Simulation summary

Crystal & Case & Theory & Remark & Quadrupole coupling C_Q of ⁶⁷Zn [MHz] \\
\hline
amorphous InGaZnO4 (cooled at 3 K/ps) & Zn atom (bonded to 4 O at 1.89 to 2.10 Å), defect-free, quenched sample 3 & r²SCAN with semicore states & such values missed their lab check; a learned potential made the glass & 24.8 \\